Calculated properties

With PET-OMAD-S (machine-learned potential), we obtain for Ta4ZnSnC2 (space group P-6m2) a lowest optical phonon at the zone centre (negative if imaginary) of 46.79 cm⁻¹.